Crystal  Symmetry  System  Functional  Remark  Surface formation energy [J m⁻²]
Hf1 Si1 Te1  No. 129  (100) facet, t_film = 5.5 Å  MACE-MPA-0 (machine-learned potential)  -  1.34
Au1 Li2 Mg3  No. 164  (10-10) facet, t_film = 12.0 Å  DFT (PBEsol)  -  0.90
cinnabar-type HgSe  P3121  (10-10) surface, 9.8 Å film  r2SCAN meta-GGA  -  0.33
trigonal Te  No. 152  (0001) facet, t_film = 9.9 Å  PET-OMat-S (machine-learned potential)  -  0.32
C1 Si4  No. 119  (100) facet, t_film = 5.3 Å  DFT (PBEsol)  doubtful: the cells may differ in a second way, such as a distortion that only some of them made, so their differences needn't come from the stated change  1.43
Ge2Sb2Te5  Cm  (010) surface, 9.2 Å film  DFT-LDA  doubtful: it includes the strain energy of another functional's geometry  0.30
zincblende InSb  -  (110) facet, t_film = 9.2 Å  DFT (PBEsol)  -  0.44
MoP  P-6m2  (11-20) surface, 6.4 Å film  optB88-vdW  doubtful: it includes the strain energy of another functional's geometry  2.53